Computed values

Crystal; Space group; System; Method; Lowest optical phonon frequency at Γ (imaginary shown as negative) [1/cm]
indium(III) antimonide; -; biaxial ε_∥ = -2%, (111) plane; GGA-PBE; 168.9
magnesium silicon nitride; R3m, #160; biaxial ε_∥ = -1.5%, (0001) plane; SevenNet-0 (machine-learned potential); 195.5